SnSi7 (I-42m), on the lattice of GeSi7 by HSE06@PBE => theoretical bandgap energy 0.9 eV
Nb5Mo4Co (P4/mmm) by AM05 => theoretical bandgap energy 0.0 eV
Ti2Ni2Au (P4/mbm) by HISS => theoretical bandgap energy 0.0 eV
Pb<sub>3</sub>MgSe<sub>2</sub>Te<sub>2</sub> (Cmmm) by hybrid DFT (HSE06) => theoretical bandgap energy 0.7 eV
rock-salt zinc sulphide (Fm-3m), -2.4% (001) biaxial strain by hybrid DFT (HSE06) (remark: doubtful) => theoretical bandgap energy 0.5 eV [experiment: unstrained ZnS (β (cubic)): band gap 3.6 eV (direct)]
NaZn<sub>2</sub>AlSe<sub>4</sub> (sodium zinc aluminum selenide) (Aem2) by DFT (PBEsol) => theoretical bandgap energy 1.1 eV
SrRuTeO6 (P312), -1.5% biaxial strain in the (0001) plane by hybrid DFT (HSE06) => theoretical bandgap energy 1.9 eV
In2SnTe (Pmn21) by hybrid DFT (HSE06) => theoretical bandgap energy 0.0 eV